Simulation summary

formula & space group & system & theory & remark & result \\
\hline
α-quartz SiO2 & P3221 & As on Si's site next to N on O's site, charge +1, C1 symmetry, local vibrational mode: the only one, an asymmetric Si-N-As stretch, in a phonon gap & PBEsol at r2SCAN's lattice & its lab check passed, but had no case like this & harmonic wavenumber 918 cm-1 \\
monoclinic Ga$_{2}$O$_{3}$ & - & lithium-for-gallium substitution, most stable configuration of each charge state & r²SCAN & its two charges lie on unlike sites or axes; not checked against measurements & transition level above valence band (-1/-2) 0.83 eV; pressure coefficient of the transition level's height above the valence band (-1/-2) 14 meV/GPa; pressure coefficient of the transition level's depth below the conduction band (-1/-2) 31 meV/GPa \\
HI on I/Mo(110) at an I precoverage of 6.2 atoms/nm² & - & slab area 1.12 × 10⁻¹⁴ cm² per cell & RPBE//rev-vdW-DF2 & the same calculation in rev-vdW-DF2 missed its lab check on clean surfaces; an adsorbed state may be short-lived & change in adsorption energy from the clean surface (positive if weaker) 0.94 eV \\
amorphous InGaZnO$_{4}$ with a low mass density of 4.75 g cm⁻³ & - & O atom (bonded to 2 In and 1 Zn; 3.53 Å from the defect) at interstitial H (charge -1; as a hydroxyl; nearest metals Ga at 2.5 Å, Zn at 2.5 Å, Ga at 2.9 Å, Zn at 2.9 Å and Zn at 3.2 Å) & HSE06 on r2SCAN geometries & such values missed their lab check; a learned potential made the glass; metals trap two of the electrons, and in HSE06 such forms are almost never as stable as charge +1; includes a lasting rearrangement of the glass & quadrupole coupling C_Q of ¹⁷O 5.53 MHz \\
2×1-reconstructed clean Si(001) & - & reaction SiH3Cl(g) → SiH2Cl* + H* (dissociative adsorption) at the two atoms of one dimer (bare Si and bare Si), slab model with a 2.36 nm² lateral cell & RPBE//r2SCAN+rVV10 & r2SCAN+rVV10 missed its lab check on barriers & activation barrier (from the adsorbed state) 0.15 eV; transition-state energy (relative to the separated reactants) 0.13 eV; reverse barrier 1.77 eV \\
clean Ru(0001) & - & reaction HfCp2Cl2 → Hf(C5H5)2Cl* + Cl* (HfCp2Cl2 = dichlorobis(cyclopentadienyl)hafnium) at a full inhibitor layer of (dimethylamino)trimethylsilane (bound by SiMe3(NMe2) → SiC5H14N* + ½ H2; 1.9 per nm²), less one molecule per cell,, surface cell area 1.57 nm², p = 10 Pa & transition-state theory on optB88-vdW//r2SCAN+rVV10 & not checked against measurements; from a constrained structure, not a true saddle; with estimated vibrations & Arrhenius activation energy of the reaction from the adsorbed state (250 °C) 0.33 eV; log10 of the rate constant of the reaction from the adsorbed state in s⁻¹ (250 °C) 10.0; log10 of the reverse rate constant in s⁻¹ (250 °C) 8.8; log10 of the forward rate per site in s⁻¹, ignoring the reverse reaction (250 °C) 4.1 \\
a shorted capacitor of wurtzite AlN (0001) between W(110) electrodes & - & 8 cation planes thick, bcc W strained to fit the film, abrupt single-domain model, polarized from bottom to top, with one N moved from the film's outermost layer into the electrode at the top interface, one per 42 Å², neutral cell & r2SCAN+rVV10 & not checked against measurements & distance from the emptied site to the nearest W (after relaxation) 2.65 Å; distance from the emptied site to the nearest Al (after relaxation) 2.10 Å; distance from the moved N to the nearest W (after relaxation) 1.99 Å \\
HfO$_{2}$(-111) (monoclinic, fluorinated, F coverage 18.3 nm⁻²) & - & surface Hf atom (bonded to 4 F and 4 O; 2.2 Å below the adsorbate-free surface's top heavy atom) beside intact adsorbed RuO4, at a coverage of 0.76/nm² & HSE06 ΔSCF on r2SCAN+rVV10 geometries & its lab check passed, but had no case like this; the surface is metastable, as it has a lower form; its calibration, in a metal, may not carry over; a bond of the surface opens; less sure for a transition metal in a compound & core-level Hf 4f7/2 binding energy (from the vacuum level of the adsorbate-free surface, calibrated to one measured line) 24.96 eV \\
amorphous Si3N4 with 4.3 NH2 and 4.3 NH per nm² & - & MoO2Cl2 adsorbed on a full inhibitor layer of 1,2-ethanedithiol (bound by ethanedithiol + NH2* → C2H5S2* + NH3; 3.4 per nm²), 1.16 nm² cell & r2SCAN+rVV10 & one patch of a glass that a learned potential made; the reference layer relaxed to a lower form; the slab has a lower form & shortest distance from the molecule's Mo to an inhibitor's S 2.92 Å; height of the precursor's Mo above the undisturbed layer's top heavy atom 1.5 Å; net Bader charge of the adsorbed molecule -0.16 e \\
hydroxylated α-Al2O3(0001), with 15.3 bridging OH per nm² & - & N atom (in NH2; bonded to 2 H, and to O of the surface; accepting an H bond from O) of reacted NH (turned into NH2 (with H from the slab, on O)), coverage 0.73 per nm² & r2SCAN ΔSCF on r2SCAN+rVV10 geometries & other products may be lower & core-level N 1s binding energy (from the vacuum level of the adsorbate-free surface, calibrated to one measured line) 404.53 eV \\
O interstitial close to the Si(001)/Si$_{4}$O$_{5}$N$_{2}$ interface & - & 0.5 Å into the amorphous Si4O5N2 from interface 2, bonded to 2 Si at charge 0 & HSE & one site in one model; the defect moves or rebonds away from this site & net spin moment (charge state 0) 0.00 μB; length of the O atom's shortest bond, to Si (charge state 0) 1.611 Å; intrinsic atomic orbital (IAO) charge of the O atom (charge state 0) -0.90 e \\
bare anatase TiO2(101) & - & surface Ti atom (bonded to 5 O, and to N of the adsorbate; 0.4 Å below the adsorbate-free surface's top heavy atom) beside the adsorbed product of the step SiMe3(NMe2) → SiMe3* + NMe2*, coverage 0.86 per nm² & HSE06 ΔSCF on r2SCAN+rVV10 geometries & its lab check passed, but had no case like this; its calibration, in a metal, may not carry over; the product may have lower forms; less sure for a transition metal in a compound & core-level Ti 2p3/2 binding energy (from the vacuum level of the adsorbate-free surface, calibrated to one measured line) 463.07 eV \\
Si(001)-(2×1):H with a single Ge atom directly beneath the reaction site & - & reaction Si3H8(g) + H* → SiH3* + Si2H6(g) (exchange with a surface group; the molecule's Si atom gives one of its own H atoms to the leaving group, and takes the surface's) at a surface Si atom, slab model with a 2.36 nm² lateral cell & RPBE//r2SCAN+rVV10 & not checked against measurements & adsorption energy before reaction (negative if bound) 0.44 eV; reaction energy (from the separated reactants to the separated products) -0.07 eV; reaction energy (from the separated reactants to the adsorbed products, before desorption) 0.25 eV; desorption energy of the gaseous product -0.32 eV \\
TiSi & Pnma, orthorhombic & platinum-for-silicon substitution & GGA-PBEsol & not checked against measurements & formation energy relative to that of Pt's most stable site (extreme Ti-rich limit, where a native defect costs no energy) 0.00 eV; formation energy relative to that of Pt's most stable site (extreme Si-rich limit, where a native defect costs no energy) 2.55 eV; formation energy relative to that of Pt's most stable site (chemical potentials midway between their two extremes) 0.00 eV \\
free-standing (101) slab of polar orthorhombic (Pca21) ZrO$_{2}$ with 8 cation layers & - & 1×2 slab, polar c axis, 3 added F⁻ at the positive face and as many F on O sites at the negative face per 74 Å² cell & one-shot HSE06 on r2SCAN+rVV10 orbitals and geometries & this method missed its lab check; the k-mesh can miss a band edge & ionisation energy (from the bulk band edge, polarization's positive face) 8.51 eV; ionisation energy (from the bulk band edge, polarization's negative face) 7.32 eV \\
reaction Co(EtCp)2(g) → Co(s) + 5/3 cyclo[C(CHCH3)CHCHCHCH](g) + 7/6 C2H4(g) & - & - & ωB97M-V with measured sublimation enthalpies & this method missed its lab check & reaction enthalpy at 298 K 1.57 eV \\